* NbO₅Ta in No. 26: DFT (PBEsol) static dielectric constant 15
* ordered Zr₀.₈Ti₀.₂N (110) surface in No. 87, slab thickness = 20.1 Å: HSE06 hybrid DFT computed band gap 0.0 eV